DFT (PBE) run on CuAl2 (P-3m1), on the lattice of NiAl2 finished: density of states within about 0.2 eV of the Fermi level = 0.257 states/eV per atom, mean Fermi velocity = 9.387 10⁵ m/s
DFT (PBEsol) run on HfNb2N3 (No. 71) finished: density of states within about 0.2 eV of the Fermi level = 0.311 states/eV per atom
WC run on B2 cobalt aluminide finished: density of states within about 0.2 eV of the Fermi level = 0.420 states/eV per atom, mean Fermi velocity = 3.200 10⁵ m/s
DFT (PBEsol) run on LuRhCo (Imma), +3% biaxial strain in the (001) plane finished: density of states within about 0.2 eV of the Fermi level = 1.193 states/eV per atom, spin polarisation near the Fermi level = -30.49 %, largest spin moment on one atom = 1.206 μB, energy relative to the unstrained cell = 16.21 meV/atom, mean in-plane stress, positive in tension = 4.790 GPa
DFT-LDA run on tetrataenite (NiFe) finished: density of states within about 0.2 eV of the Fermi level = 0.744 states/eV per atom, mean Fermi velocity = 3.827 10⁵ m/s, spin polarisation near the Fermi level = -5.01 %, largest spin moment on one atom = 2.277 μB [experimental value: Fe0.5Ni0.5 (alloy, Fm-3m): ordered moment 2.54 μB (single crystal, for Fe, 300 K, disordered, neutron scattering)]
DFT (PBE) run on La2Sn (P63/mmc), on the lattice of La2Pb finished: density of states within about 0.2 eV of the Fermi level = 1.796 states/eV per atom
DFT (PBEsol) run on CuIn2Sn2 (No. 15), -1.5% strain applied along the [010] axis (remark: doubtful: the k-mesh, or the interpolation on it, may be too coarse) finished: density of states within about 0.2 eV of the Fermi level = 0.361 states/eV per atom
DFT-LDA run on Ru3NiGeSi3 (No. 6) finished: density of states within about 0.2 eV of the Fermi level = 0.399 states/eV per atom
optB88-vdW run on CuIn3 (P63/mmc) finished: density of states within about 0.2 eV of the Fermi level = 0.373 states/eV per atom
DFT (PBE) run on Zn3SeTe2 (No. 164) finished: density of states within about 0.2 eV of the Fermi level = 0.385 states/eV per atom
LDA (VWN) run on Mn3PtNi2Sb3 (P3m1) finished: density of states within about 0.2 eV of the Fermi level = 0.250 states/eV per atom, spin polarisation near the Fermi level = 93.12 %, largest spin moment on one atom = 3.592 μB
DFT (PBEsol) run on barium iron tantalate (No. 123), -4.5% axial strain along [110] at fixed cross-section (remark: not the ground state) finished: density of states within about 0.2 eV of the Fermi level = 0.215 states/eV per atom, spin polarisation near the Fermi level = -51.61 %, largest spin moment on one atom = 3.120 μB, energy relative to the unstrained cell = 28.49 meV/atom, uniaxial stress, positive in tension = -16.16 GPa